DFT results

HISS predicts that cadmium substituting for hafnium in baddeleyite-type HfO2 (spin state with total moment 0 μB for defect charge 0 and 1 μB for defect charge -1) (remark: one charge is never the lowest (negative U); this method missed its lab check) has a trap level E_t − E_v (-/0) of 2.03 eV and a trap depth E_c − E_t (-/0) of 4.54 eV. DD-r²SCAN gives a nickel interstitial in 4H-SiC (total magnetization (μB): 2 for q = +2, 1 for q = +1, metastable minimum for q = +1) a trap level E_t − E_v (+/2+) of 0.77 eV and a trap depth E_c − E_t (+/2+) of 2.73 eV. dielectric-dependent range-separated hybrid r²SCAN predicts that a vacancy of Mo beside O on S's site in free-standing monolayer 2H-MoS2 (remark: such values missed their lab check) has a trap level E_t − E_v (2-/-) of 2.40 eV, a trap depth E_c − E_t (2-/-) of 0.35 eV and an absolute (-1/-2) transition level (vacuum level = 0) of -4.26 eV. HSE06 predicts that Pt on Si's site in β-Si3N4 (space group P63/m) (remark: spin-orbit coupling matters here, and is left out; less sure for a partly filled d or f shell; the host's gap may be too narrow) has a trap level E_t − E_v (3-/2-) of 3.61 eV, a trap depth E_c − E_t (3-/2-) of 2.16 eV, a trap level E_t − E_v (4-/3-) of 4.35 eV and a trap depth E_c − E_t (4-/3-) of 1.42 eV. HSE06 gives W on Y's site in cubic Y2O3 (space group Ia-3) (on the 8a site with 6 O neighbours at a mean 2.28 Å) (remark: spin-orbit coupling matters here, and is left out; less sure for a partly filled d or f shell; the host's gap may be too narrow) a trap level E_t − E_v (2+/3+) of 2.73 eV, a trap depth E_c − E_t (2+/3+) of 2.92 eV, a trap level E_t − E_v (+/2+) of 3.54 eV, a trap depth E_c − E_t (+/2+) of 2.12 eV, a trap level E_t − E_v (0/+) of 4.08 eV and a trap depth E_c − E_t (0/+) of 1.57 eV. DD-r²SCAN predicts that the calcium–vacancy complex (Ca_Ga–v_N) in hexagonal GaN (spin state with total moment 1 μB for defect charge +1 and 0 μB for defect charge 0) has a trap level E_t − E_v (0/+) of 1.21 eV and a trap depth E_c − E_t (0/+) of 2.48 eV.